r2SCAN meta-GGA predicts that TbCu4Ga [Cmmm] has an incompressibility of 121 GPa.
r²SCAN, for the best-conducting or the mean polarisation gives Hf2SnN MAX phase [P63/mmc] (remark: above a zero of ε1 at 1.99 eV that is too damped to count) an energy of the first plasmon for the polarisation of highest conductivity or averaged over polarisations of 16.59 eV.
r2SCAN meta-GGA predicts that Cr3Si-type V3Pt has an rms electron velocity at the Fermi level of 1.86 10⁵ m/s, an intraband plasma frequency for a-axis polarisation of 2.63 eV, a plasma frequency along the b axis of 2.63 eV and an ω_p,c of 2.63 eV.
r2SCAN meta-GGA gives Pb2UO2(PO4)2 [P-1] a formation energy of -2.48 eV/atom.